Computed values

CF₄ on Si(111) terminated by one Cl atom per surface Si atom (molecular adsorption, coverage 0.87 nm⁻²) was studied in r2SCAN+rVV10, where its closest-contact distance between adsorbate F and surface Cl atoms not bonded to each other equals 3.35 Å and its largest Δr(C–F) upon adsorption equals 0.000 Å.